First-principles data

- CoF6Sb in P-1: r2SCAN+U+rVV10 ΔE_f -2.40 eV/atom
- Ba2Ta4Se3S5 in Pm: r2SCAN+rVV10 ΔE_f -1.43 eV/atom
- Al2Fe3Ga3LiPd in P4/nmm: PBEsol ΔE_f -0.38 eV/atom
- O7TcY3 in C2221: r2SCAN ΔE_f -3.19 eV/atom